Q: What does r2SCAN give for Ag₄Ge₂S₄SeTe in #8 (-1% biaxial strain in the (001) plane)?
A: The maximum first-shell Ag–neighbour separation r_max is 2.801 angstrom and the (001) out-of-plane strain is 0.997 %.

Q: What does r2SCAN give for Ag₇Pb₃ in #12 (at 7.5 GPa)?
A: The maximum first-shell Ag–neighbour separation r_max is 3.162 angstrom and the volume strain εV is -8.085 %.

Task: estimate the r2SCAN result for YIrAgAl5 in C2/m (+1% uniaxial strain along [010]).
Answer: maximum first-shell Ag–neighbour separation r_max 2.763 angstrom and average Poisson strain -0.329 %

Task: estimate the HSE06 result for AgAu₂CsSe₂ in #12 (-0.8% biaxial strain in the (001) plane).
Answer: maximum first-shell Ag–neighbour separation r_max 2.532 angstrom and (001) out-of-plane strain 1.352 %

Task: estimate the r2SCAN result for Ag₅Pd₄ in #12 (-1.5% biaxial strain in the (001) plane).
Answer: maximum first-shell Ag–neighbour separation r_max 2.879 angstrom and (001) out-of-plane strain 1.845 %

Q: What does HSE06 give for Ag₅ClSe₂ in #12 (+2.4% biaxial strain in the (001) plane)?
A: The maximum first-shell Ag–neighbour separation r_max is 3.583 angstrom and the (001) out-of-plane strain is -3.132 %.

Task: estimate the r2SCAN result for Ag4SiGeS6 in Cm (at 4 GPa).
Answer: maximum first-shell Ag–neighbour separation r_max 2.660 angstrom and volume strain εV -7.231 %

Q: What does r2SCAN give for Y3AgPd2Si2Ge in Amm2 (+2% uniaxial strain along [100])?
A: The maximum first-shell Ag–neighbour separation r_max is 3.279 angstrom and the average Poisson strain is -0.817 %.

Task: estimate the r2SCAN result for Ag₅Sn₂ in #2 (-1.6% biaxial strain in the (010) plane).
Answer: maximum first-shell Ag–neighbour separation r_max 3.204 angstrom and (010) out-of-plane strain 2.604 %

Task: estimate the PBEsol result for Ag₂CoCu₆Ni₆ in #42 (at 2 GPa).
Answer: maximum first-shell Ag–neighbour separation r_max 2.691 angstrom and volume strain εV -1.081 %

Q: What does HSE06 give for AgAlS₂ in #33 (+3% uniaxial strain along [001])?
A: The maximum first-shell Ag–neighbour separation r_max is 2.615 angstrom and the average Poisson strain is -0.931 %.

Q: What does r2SCAN give for PbAg2GeO4 in I222 (at 8 GPa)?
A: The maximum first-shell Ag–neighbour separation r_max is 2.281 angstrom and the volume strain εV is -7.071 %.

Task: estimate the r2SCAN result for AgSe₂Y in #12 (-1.5% biaxial strain in the (100) plane).
Answer: maximum first-shell Ag–neighbour separation r_max 2.967 angstrom and (100) out-of-plane strain 1.172 %

Task: estimate the r2SCAN result for Ag₃Cu₅ in #10 (+3% biaxial strain in the (001) plane).
Answer: maximum first-shell Ag–neighbour separation r_max 2.886 angstrom and (001) out-of-plane strain -4.684 %

Task: estimate the r2SCAN result for W2Co3Ag3 in Amm2.
Answer: maximum first-shell Ag–neighbour separation r_max 2.962 angstrom

Task: estimate the r2SCAN result for Ag₃Al₂Co₂ in #12 (-1.6% biaxial strain in the (001) plane).
Answer: maximum first-shell Ag–neighbour separation r_max 3.091 angstrom and (001) out-of-plane strain 2.741 %